First-principles data

crystal & symmetry & system & theory & net magnetic moment μ [μB/atom] \\
\hline
Li$_2$BaCrO$_4$ & I$\bar{4}$2m, No. 121 & ↑↓↑↓ spin order & TPSSh & 0.0 \\